Calculated properties

[HSE06] La3NPBi (P21/m, #11), (010) face, 6.5-Å-thick slab: E_vac − E_CBM = 2.2 eV
[WC] SrPtH4 (Immm, #71), (001) face, 10.5-Å-thick slab: E_vac − E_CBM = 4.2 eV
[r²SCAN] SrGeSe3 (C2/m, #12), (001) face, 9.4-Å-thick slab: E_vac − E_CBM = 3.4 eV
[rev-vdW-DF2] Ag2Ga2SSe3 (C2, #5), (100) face, 5.4-Å-thick slab: E_vac − E_CBM = 4.5 eV
[MS1] ordered W0.5Mo0.5Te2 (Cmm2, #35), sheet, 3-layer: E_vac − E_CBM = 3.8 eV
[LDA] ZnWO4 (P21/c, #14), (001) face, 10.3-Å-thick slab: E_vac − E_CBM = 5.4 eV
[GGA-PBEsol] LiLa2NbO6 (P21/c), (010) surface, 11.5 Å film: E_vac − E_CBM = 2.6 eV
[HISS] monoclinic Y2O3 (C2/m), (001) surface, 14.0 Å film: E_vac − E_CBM = 1.2 eV; vs experiment: Y2O3 (Ia-3): electron affinity = 1.84 eV